crystal  symmetry  case  functional  minimum direct G0W0 band gap (HSE06 starting point) [eV]  smallest vertical gap relative to the band gap Eg, both from HSE06-based G₀W₀ [eV]
Cs2Hg2ZnTe4  Ibam  start: HSE06  G0W0 from HSE06  2.56  0.18